First-principles data

Calculations on titanium orthosilicate (P321, No. 150) with HSE06 yield a theoretical band gap Eg of 5.30 eV. Calculations on indium-site lead in CuPt-ordered In0.5Ga0.5As (sublattice concentration 1/7) with r2SCAN (remark: doubtful) yield a substitutional energy of 1.53 eV.